Calculated properties

molybdenum palladium germanide (MoPdGe) [P-62m, hexagonal] was studied in MACE-MPA-0 (machine-learned potential) (remark: doubtful: it relaxed to a cell whose proportions differ from the given one's by over 8%), where its enthalpy of formation equals -0.17 eV/atom.